Computed values

Formula & Case & Functional & Remark & Result \\
\hline
OH adlayer on the Si-terminated C49-TiSi2(021) surface (a < c < b) & cell cross-section 1.36 nm^2 & RPBE//rev-vdW-DF2 & not checked against measurements; the surface itself rearranges; may be far too high, as forms that rebuild the surface were set aside & E_f per adsorbate at 13.3 nm⁻² (average, referenced to H2O(g) and H2(g)) -0.66 eV \\
an adlayer of atomic Cl on Si-terminated Mo5Si3(110) & 1.01 nm² cell & rev-vdW-DF2 & not checked against measurements; the surface itself rearranges & adlayer formation energy per adsorbate at 14.9/nm², with gas-phase Cl2 as the reference state -1.10 eV \\
overlayer of CHC on Si-terminated TiSi(210) (b < c < a setting) & cell cross-section 0.97 nm^2 & optB88-vdW//rev-vdW-DF2 & not checked against measurements; the surface itself rearranges; at best metastable in rev-vdW-DF2 & E_f per adsorbate at 10.3 nm⁻² (average, referenced to CH4(g) and H2(g)) 3.57 eV \\
adsorbed layer of O atoms on Al/Ni-terminated NiAl(110) & cell cross-section 0.94 nm^2 & RPBE//rev-vdW-DF2 & not checked against measurements & adlayer formation energy per adsorbate at 1.1/nm², with gas-phase O2 as the reference state -2.71 eV; adlayer formation energy per adsorbate at 4.3/nm², with gas-phase O2 as the reference state -3.02 eV; adlayer formation energy per adsorbate at 8.5/nm², with gas-phase O2 as the reference state -3.03 eV \\
an adlayer of CH3O on Mo(111) & 1.2 nm² cell & r2SCAN+rVV10//rev-vdW-DF2 & the surface itself rearranges; a forced packing, past saturation & adsorbate formation energy, averaged over all adsorbates at 14.1/nm², with respect to CH4(g), H2O(g) and H2(g) 0.77 eV \\
N-adsorbed PtSi(011) (Si termination, axis order b < a < c) & cell cross-section 1.58 nm^2 & rev-vdW-DF2 & not checked against measurements; the surface itself rearranges; at best metastable in rev-vdW-DF2; lies above a mixture of thinner and denser layers in rev-vdW-DF2; may be far too high, as forms that rebuild the surface were set aside & adlayer formation energy per adsorbate at 2.5/nm², with gas-phase N2 as the reference state 0.59 eV; adlayer formation energy per adsorbate at 5.1/nm², with gas-phase N2 as the reference state 0.64 eV; adlayer formation energy per adsorbate at 6.3/nm², with gas-phase N2 as the reference state 0.61 eV; adlayer formation energy per adsorbate at 7.6/nm², with gas-phase N2 as the reference state 0.63 eV \\
an adlayer of Cp on W(110) & 1.78 nm² cell & r2SCAN+rVV10//rev-vdW-DF2 & not checked against measurements; a forced packing, past saturation & E_f per adsorbate at 4.5 nm⁻² (average, referenced to CH4(g) and H2(g)) 5.00 eV \\
SiH adlayer on the Ni-terminated δ-Ni2Si(100) surface (lattice parameters b < a < c) & cell cross-section 1.05 nm^2 & r2SCAN+rVV10//rev-vdW-DF2 & not checked against measurements; the surface itself rearranges & E_f per adsorbate at 13.4 nm⁻² (average, referenced to SiH4(g) and H2(g)) -0.69 eV; E_f per adsorbate at 15.3 nm⁻² (average, referenced to SiH4(g) and H2(g)) -0.48 eV \\
an adlayer of atomic Ti on Al-terminated Al3Ti(110) & 1.4 nm² cell & r2SCAN+rVV10//rev-vdW-DF2 & not checked against measurements & adsorbate formation energy averaged over the layer, 0.7 nm⁻², taking Ti(s) as the zero of energy for Ti 0.58 eV \\
an adlayer of atomic Al on Al-terminated RuAl(100) & 1.07 nm² cell & rev-vdW-DF2 & not checked against measurements; lies above a mixture of thinner and denser layers in rev-vdW-DF2 & adsorbate formation energy averaged over the layer, 3.7 nm⁻², taking Al(s) as the zero of energy for Al 0.19 eV; adsorbate formation energy averaged over the layer, 5.6 nm⁻², taking Al(s) as the zero of energy for Al 0.14 eV; adsorbate formation energy averaged over the layer, 7.4 nm⁻², taking Al(s) as the zero of energy for Al 0.09 eV; adsorbate formation energy averaged over the layer, 9.3 nm⁻², taking Al(s) as the zero of energy for Al 0.08 eV; adsorbate formation energy averaged over the layer, 11.2 nm⁻², taking Al(s) as the zero of energy for Al 0.06 eV \\
adsorbed CH3C on the Ni/Si-terminated (111) surface of NiSi & cell cross-section 1.16 nm^2 & RPBE//rev-vdW-DF2 & not checked against measurements; the surface itself rearranges; at best metastable in rev-vdW-DF2; a forced packing, past saturation & E_f per adsorbate at 11.2 nm⁻² (average, referenced to CH4(g) and H2(g)) 3.66 eV \\
an adlayer of Me-amd on Al/Sc-terminated Al3Sc(111) & 2.03 nm² cell, Me-amd: N,N'-dimethylacetamidinate & r2SCAN+rVV10//rev-vdW-DF2 & not checked against measurements & adsorbate formation energy, averaged over all adsorbates at 0.5/nm², with respect to CH4(g), NH3(g) and H2(g) 3.25 eV; adsorbate formation energy, averaged over all adsorbates at 1.0/nm², with respect to CH4(g), NH3(g) and H2(g) 3.25 eV; adsorbate formation energy, averaged over all adsorbates at 1.5/nm², with respect to CH4(g), NH3(g) and H2(g) 3.23 eV; adsorbate formation energy, averaged over all adsorbates at 2.0/nm², with respect to CH4(g), NH3(g) and H2(g) 3.27 eV; adsorbate formation energy, averaged over all adsorbates at 2.5/nm², with respect to CH4(g), NH3(g) and H2(g) 3.42 eV; adsorbate formation energy, averaged over all adsorbates at 3.0/nm², with respect to CH4(g), NH3(g) and H2(g) 3.50 eV \\
EtCp adlayer on Co/Si-terminated CoSi(100) & cell cross-section 1.56 nm^2 & optB88-vdW//rev-vdW-DF2 & not checked against measurements; lies above a mixture of thinner and denser layers in rev-vdW-DF2 & E_f per adsorbate at 3.2 nm⁻² (average, referenced to CH4(g) and H2(g)) 6.13 eV \\
CH3C overlayer on Ni(111) & cell cross-section 0.85 nm^2 & rev-vdW-DF2 & not checked against measurements; a forced packing, past saturation & E_f per adsorbate at 11.8 nm⁻² (average, referenced to CH4(g) and H2(g)) 2.27 eV; E_f per adsorbate at 13.0 nm⁻² (average, referenced to CH4(g) and H2(g)) 2.83 eV \\
NH2 overlayer on Rh(211) & cell cross-section 1.07 nm^2 & RPBE//rev-vdW-DF2 & - & E_f per adsorbate at 0.9 nm⁻² (average, referenced to NH3(g) and H2(g)) -0.52 eV; E_f per adsorbate at 3.7 nm⁻² (average, referenced to NH3(g) and H2(g)) -0.33 eV; E_f per adsorbate at 5.6 nm⁻² (average, referenced to NH3(g) and H2(g)) -0.15 eV; E_f per adsorbate at 7.5 nm⁻² (average, referenced to NH3(g) and H2(g)) 0.02 eV; E_f per adsorbate at 9.4 nm⁻² (average, referenced to NH3(g) and H2(g)) 0.19 eV; E_f per adsorbate at 11.2 nm⁻² (average, referenced to NH3(g) and H2(g)) 0.40 eV \\
γ-TiAl(110) (Al-terminated) with an atomic F adlayer & cell cross-section 1.37 nm^2 & optB88-vdW//rev-vdW-DF2 & not checked against measurements; the surface itself rearranges; at best metastable in rev-vdW-DF2; lies above a mixture of thinner and denser layers in rev-vdW-DF2; may be far too high, as forms that rebuild the surface were set aside & adlayer formation energy per adsorbate at 21.2/nm², with gas-phase F2 as the reference state -4.52 eV \\
adlayer of acac on Si-terminated MnP-type RhSi(011) (axes b < a < c) & 1.58 nm² cell, acac: acetylacetonate & rev-vdW-DF2 & not checked against measurements; the surface itself rearranges & adsorbate formation energy, averaged over all adsorbates at 5.1/nm², with respect to CH4(g), H2O(g) and H2(g) 4.63 eV \\
an adlayer of TaCp on Al-terminated Al3Ta(110) & 1.86 nm² cell & RPBE//rev-vdW-DF2 & not checked against measurements; lies above a mixture of thinner and denser layers in rev-vdW-DF2 & E_f per adsorbate at 1.6 nm⁻² (average, referenced to Ta(s), CH4(g) and H2(g)) 5.90 eV; E_f per adsorbate at 2.2 nm⁻² (average, referenced to Ta(s), CH4(g) and H2(g)) 6.03 eV \\
layer of atomically adsorbed iodine on the (110) face of tetragonal MoSi2 terminated by molybdenum and silicon & cell cross-section 1.25 nm^2 & RPBE//rev-vdW-DF2 & not checked against measurements & adlayer formation energy per adsorbate at 5.6/nm², with gas-phase I2 as the reference state -1.24 eV; adlayer formation energy per adsorbate at 6.4/nm², with gas-phase I2 as the reference state -1.00 eV; adlayer formation energy per adsorbate at 7.2/nm², with gas-phase I2 as the reference state -0.85 eV \\
θ-CuAl2(001) slab with Al termination and a CN adsorbate layer & cell cross-section 1.46 nm^2 & optB88-vdW//rev-vdW-DF2 & not checked against measurements; the surface itself rearranges; may be far too high, as forms that rebuild the surface were set aside & adsorbate formation energy, averaged over all adsorbates at 9.6/nm², with respect to CH4(g), NH3(g) and H2(g) 2.22 eV \\
CH3C overlayer on Pt(111) & cell cross-section 1.29 nm^2 & optB88-vdW//rev-vdW-DF2 & a forced packing, past saturation & E_f per adsorbate at 14.8 nm⁻² (average, referenced to CH4(g) and H2(g)) 3.87 eV \\
adsorbed CH3O on the Al/Co-terminated (110) surface of CoAl & cell cross-section 0.91 nm^2 & r2SCAN+rVV10//rev-vdW-DF2 & not checked against measurements; the surface itself rearranges; at best metastable in rev-vdW-DF2; the energy of spin polarization is rev-vdW-DF2's; the slab's lower magnetic state isn't used & adsorbate formation energy, averaged over all adsorbates at 13.2/nm², with respect to CH4(g), H2O(g) and H2(g) 0.90 eV \\
tetragonal WSi2(112) slab with Si termination and a NH2 adsorbate layer & cell cross-section 1.24 nm^2 & r2SCAN+rVV10//rev-vdW-DF2 & not checked against measurements & E_f per adsorbate at 0.8 nm⁻² (average, referenced to NH3(g) and H2(g)) -1.18 eV \\
CH overlayer on Co(0001) & cell cross-section 0.85 nm^2 & rev-vdW-DF2 & not checked against measurements; the program warned about an electronic state & E_f per adsorbate at 9.4 nm⁻² (average, referenced to CH4(g) and H2(g)) 0.97 eV; E_f per adsorbate at 11.8 nm⁻² (average, referenced to CH4(g) and H2(g)) 1.08 eV \\